| compound | symmetry | system | method | remark | result | experiment |
|---|---|---|---|---|---|---|
| TiPdSi2 | Pmc21 | (010) surface, 14.4 Å film | DFT (PBE) | - | work function Φ 4.63 eV | - |
| ordered Mg0.25Cd0.25Hg0.5Br2 | - | ultrathin sheet | DFT (PBE) | - | electron affinity 4.93 eV | - |
| NiPdPtCo (110) surface | P4mm | 7.5 Å thick layer | DFT (PBEsol) | - | average nearest-neighbor distance ⟨dNN⟩ 2.520 Å; film thickness (nucleus to nucleus) 5.713 Å; minimum nearest-neighbour distance 2.485 Å | - |
| InGa4Sb5 | R3m | (11-20) surface, 4.4 Å film | RPBE | - | electron affinity 3.44 eV | - |
| CdLi5NaCl8 | Immm | - | SevenNet-0+D3(BJ) (machine-learned potential) | - | formation energy from the elements -1.84 eV per atom | - |
| Co | Fm-3m | (110) surface, 3.7 Å film | EAM (force field) | - | surface energy γ 2.32 J/m^2 | Co (Fm-3m): mean surface energy = 2.282 J/m² (high temperature, near melting point) |
| Sb3N5 | Cmcm | (001) surface, 15.6 Å film | DFT (PBE) | - | ionization potential (IP) 5.58 eV | - |
| MoTaS3Te | P3m1 | substitutional vanadium on the tantalum site, 1 in every 4 substituted | PET-OMat-S (machine-learned potential) | doubtful: it includes the strain energy of another functional's geometry | energy of substitution 0.70 eV | - |
| AuGaAl | P4mm | - | DFT (PBEsol) | - | C13 79.24 GPa; C33 193.7 GPa; C44 24.54 GPa; ν_VRH 0.368; vL (polycrystal) 3.812 km/s; polycrystalline shear wave velocity 1.743 km/s | - |
| 3C-aluminum nitride | - | - | PET-OMat-S (machine-learned potential) | - | formation energy from the elements -1.45 eV per atom | AlN (P63mc): formation enthalpy = -80 kcal/mol (291 K) |
| Ti2CN | R-3m | O_{N} defect, 1 in every 7 substituted | DFT (PBE) | - | D(E) averaged from about 0.4 eV below to about 0.4 eV above EF 0.324 states/eV per atom | - |
| ordered PbSe0.75Te0.25 (100) surface | C2/m | 21.4 Å thick layer | DFT (PBEsol) | - | average nearest-neighbor distance ⟨dNN⟩ 2.946 Å; film thickness (nucleus to nucleus) 21.16 Å; minimum nearest-neighbour distance 2.732 Å | - |
| PdPtCo2 (110) surface | Pmmm | 6.5 Å thick layer | DFT (PBE) | - | average nearest-neighbor distance ⟨dNN⟩ 2.585 Å; film thickness (nucleus to nucleus) 4.420 Å; minimum nearest-neighbour distance 2.571 Å | - |
| PtSeTe | P3m1 | neutral Se vacancy, 27-atom cell | rev-vdW-DF2 | - | D(E) averaged from about 0.4 eV below to about 0.4 eV above EF 0.375 states/eV per atom | - |
| B20 cobalt monosilicide (001) surface | - | 8.8 Å thick layer | WC | doubtful: it includes the strain energy of another functional's geometry | surface energy γ 2.37 J/m^2 | - |
| 1T-hafnium diselenide | - | ultrathin sheet, 4 monolayers | rev-vdW-DF2 | - | electron affinity 5.30 eV | - |
| ordered Sn0.25Si0.75 | R3 | Ga_{Sn} defect (site 3 of 3), 1 in every 6 substituted | AM05 | doubtful: it includes the strain energy of another functional's geometry | energy of substitution 0.07 eV | - |
| β-silicon nitride (0001) surface | P63/m | 5.9 Å thick layer | MS2 | - | ionization potential (IP) 6.25 eV | - |
| chalcopyrite copper aluminum sulfide (110) surface | - | 3.8 Å thick layer | r2SCAN+D3(BJ) | - | electron affinity 3.10 eV | - |
| CrCsS2 (11-20) surface | R-3m | 7.3 Å thick layer | DFT (r2SCAN) | - | largest atomic spin magnetic moment 2.930 μB | - |
| InCuNi (11-20) surface | P3m1 | 4.2 Å thick layer | DFT-LDA | - | surface energy γ 1.34 J/m^2 | - |
| BiSbI6 | R3 | ultrathin sheet, 2 monolayers | revPBE+D3 | - | hole effective mass (harmonic mean over directions) 2.707 m_0 | - |
| Ga3CuCo | P3m1 | - | DFT (PBEsol) | - | D(E) averaged from about 0.4 eV below to about 0.4 eV above EF 0.342 states/eV per atom | - |
| CrB-type CaSi | Cmcm | (001) surface, 7.7 Å film | DFT (PBEsol) | - | work function Φ 3.49 eV | - |